compound  space group  theory  result
tetragonal Gd2Mg2Ru  I4/mmm  r2SCAN  average volume per atom 24 Å³ per atom
cubic IrSeI  P213  optB86b-vdW  volumetric mass density 10.10 g/cm³; energy above the lowest-energy combination of other phases 324 meV/atom; electronic DOS g(EF) 0.63 per eV per atom
rhombohedral Mn3Rh4Bi  R-3m  r2SCAN+rVV10  net spin moment 1.8 μ_B/atom
trigonal EuIr2P2  P3221  r2SCAN  largest local moment 6.75 Bohr magnetons; magnetization 0.00 T; ferromagnetic stabilization energy relative to the lowest competing magnetic order -1 meV per magnetic atom